- AsScSe<sub>2</sub>Te, two-dimensional crystal, lattice parameters set to ScSbSe<sub>2</sub>Te values: HSE06 (remark: doubtful) CBM depth below vacuum 4.65 eV
- germanium telluride, two-dimensional crystal: r2SCAN CBM depth below vacuum 3.42 eV